First-principles data

| Formula | System | Theory | Remark | Oxygen-17 quadrupolar coupling C_Q [MHz] |
|---|---|---|---|---|
| InGaZnO4 quenched into the amorphous state at 270 K ps⁻¹ | O atom (bonded to 1 In and 2 Ga; 3.39 Å from the defect) at interstitial H (charge -1; as H on metal; nearest metals Ga at 1.6 Å, Zn at 2.5 Å, Zn at 2.8 Å, Ga at 3.1 Å and Ga at 3.2 Å) | LAK on r2SCAN geometries | such values missed their lab check; a learned potential made the glass; usually not the lowest form at this charge | 4.40 |